Formula & Space group & System & Theory & Remark & Result \\
\hline
zinc mercury sulfide ZnHg₃S₄ & I4̄2m & - & HSE06 & without LO-TO splitting & ω_max(Γ) 295 cm-1 \\
rubidium scandium sulfide RbScS₂ & P6₃/mmc & - & DD-RSH-CAM+SOC & - & calculated minimum direct band gap 4.407 eV \\
Cs₂TeO₄ & I4/mmm & in the unit cell of Rb₂TeO₄ & PBEsol0 & - & calculated minimum direct band gap 4.373 eV \\
2H-CuGaO2 & P63/mmc & - & LDA & doubtful: it includes the strain energy of another functional's geometry & E_form -1.53 eV per atom \\
indium gallium aluminum phosphide InGa₃AlP₅ & R3m & - & B3LYP & - & lowest optical phonon frequency at Γ (imaginary shown as negative) 52.99 cm-1 \\
Sc₂IrAg intermetallic & Fm3̄m & in the unit cell of Sc₂IrCu & r²SCAN & - & DOS within ~0.2 eV of E_F 0.506 states/eV per atom; mean carrier speed at the Fermi energy 5.237 10⁵ m/s; isotropically averaged Drude plasma energy 4.773 eV; orientation-averaged ρλ product 12.77 10⁻¹⁶ Ω m² \\
Cd3ZnO4 & Pm & +1.8% shear strain between [001] and [010] & r²SCAN & - & average distance from each atom to its closest neighbor 2.078 angstrom; shortest O–X distance (X in the first shell) 1.958 angstrom; longest center-to-vertex distance in the O coordination polyhedron 2.230 angstrom \\
Sr2Se3 & I41md & at 2 GPa & PBEsol & - & average volume per atom 25.8 A^3/atom \\
Hg6SeS5 & P1 & - & rVV10 & - & average volume per atom 25.5 A^3/atom \\
Mg₂RuInGa₂ intermetallic & C2/m & - & OFR2 & - & average volume per atom 17.7 A^3/atom \\
NbSi & Cmcm & - & PBEsol & - & K_0 198 GPa \\
BaMgAg₂ intermetallic & R3̄m & - & PBEsol & without LO-TO splitting & ω_max(Γ) 240 cm-1 \\
cadmium tungsten molybdenum nitride Cd₂WMoN₄ & P6̄m2 & in the unit cell of Zn₂WMoN₄ & HSE06 & - & calculated E_g 0.53 eV \\
Hf₃PtS₃Se₅ & P3m1 & (0001) biaxial strain, ε_∥ = +2%, ε_⊥ = 0 & r2SCAN+rVV10 & - & strain energy 9.881 meV atom⁻¹; mean in-plane stress (negative in compression) 3.280 GPa \\
FePtAl₂ intermetallic & P4/mmm & - & HSE06 & - & DOS within ~0.2 eV of E_F 0.172 states/eV per atom; mean carrier speed at the Fermi energy 7.120 10⁵ m/s \\
Mg₄Zn₃Ga intermetallic & P4/mmm & - & r²SCAN & - & E_form -0.08 eV per atom \\
Mo4IrPt3 & Amm2 & - & r²SCAN & - & average volume per atom 15.0 A^3/atom \\
vanadium telluride VTe₂ & P3̄m1 & - & r2SCAN+rVV10 & without LO-TO splitting & ω_max(Γ) 262 cm-1 \\
TiGe₃O₈ & C222 & - & HSE06 & - & average volume per atom 10.6 A^3/atom \\
HfPd₃Zn₂ intermetallic & P4/mmm & - & PBEsol & - & average volume per atom 15.2 A^3/atom \\
vanadium sulfide VS₂ & R3̄m & in the unit cell of NbS₂ & PBEsol+DMFT & - & maximum long-time d-shell magnetic moment in the paramagnetic phase 0.639 Bohr magnetons; maximum instantaneous local moment of a d shell 1.862 Bohr magnetons; mass enhancement factor 1.595 \\
InGa3As3N & Pm & - & N12 & without LO-TO splitting & ω_max(Γ) 558 cm-1 \\
Hf₃TiIr₄ intermetallic & Imm2 & (100) plane strained biaxially by -0.5% & mBEEF & - & calculated E_g 0.00 eV \\
AlVO4 & P2/c & - & HSE06 & - & lowest optical phonon frequency at Γ (imaginary shown as negative) 114.0 cm-1 \\